[PBEsol on HSE06 geometries] monoclinic ZrO2, Y_Zr, charge +1, spin 1, about C1 symmetry, nucleus: Zr with 7 O at 2.09 to 2.17 Å, 2.17 Å from the atom with the most spin (remark: a lower, rearranged state exists; the isotropic part is numerically unsure by about 3 MHz; the isotropic part lacks core polarization): ⁹¹Zr Fermi contact term A_iso = 9.34 MHz
[HSE06] HfZrO4 in Pc, La_Zr–Ti_Hf pair, polar orthorhombic phase, Hf and Zr in alternate (001) planes, charge 0, spin 1/2, about C1 symmetry, nucleus: Zr with 7 O at 2.03 to 2.29 Å, 2.17 Å from the atom with the most spin (remark: a lower, rearranged state exists; the isotropic part is numerically unsure by about 3 MHz; the isotropic part lacks core polarization): ⁹¹Zr Fermi contact term A_iso = 13.2 MHz
[DD-PBE0 on HSE06 geometries] zircon-type ZrSiO4, P_Si–H_i pair, charge -1, spin 1/2, about C1 symmetry, nucleus: Zr with 8 O at 2.20 to 2.36 Å, with the most spin (remark: hardly checked against measurements for such a metal; this charge is never the stable one; much of the isotropic part may be the PAW potential's error; the isotropic part is numerically unsure by about 3 MHz; the orbital term is left out, and may be large; the isotropic part lacks core polarization): ⁹¹Zr Fermi contact term A_iso = 181 MHz
[HSE06] wurtzite AlN in P63mc, S on N's site next to Zr on Al's site, charge -1, spin 1/2, about C1 symmetry, nucleus: Zr with 4 N at 2.13 to 2.50 Å and 1 S at 2.42 Å, part of the defect and with the most spin (remark: hardly checked against measurements for such a metal; the ground state is unsure; much of the isotropic part may be the PAW potential's error; the isotropic part is numerically unsure by about 3 MHz; the orbital term is left out, and may be large; the isotropic part lacks core polarization): ⁹¹Zr Fermi contact term A_iso = 62.4 MHz
[DD-PBE0 on HSE06 geometries] HfO2 in Pca21, C on O's site next to Zr on Hf's site, charge -1, spin 1/2, on the O site with 4 Hf at a mean 2.18 Å, about C1 symmetry, nucleus: Zr with 6 O at 2.05 to 2.29 Å and 1 C at 2.19 Å, part of the defect, 2.19 Å from the atom with the most spin (remark: this charge is never the stable one; the isotropic part is numerically unsure by about 3 MHz; the electron may be partly the host's own; the isotropic part lacks core polarization): ⁹¹Zr Fermi contact term A_iso = -39.1 MHz
[r2SCAN on HSE06 geometries] hexagonal La2O3 in P-3m1, Al on La's site next to Zr on La's site, charge 0, spin 1/2, about Cs symmetry, nucleus: Zr with 5 O at 2.05 to 2.34 Å and 1 Al at 3.12 Å, part of the defect and with the most spin (remark: hardly checked against measurements for such a metal; this charge is never the stable one; much of the isotropic part may be the PAW potential's error; the isotropic part is numerically unsure by about 3 MHz; the orbital term is left out, and may be large; the isotropic part lacks core polarization; in a test radical the isotropic part was over 25% off the all-electron value): ⁹¹Zr Fermi contact term A_iso = -142 MHz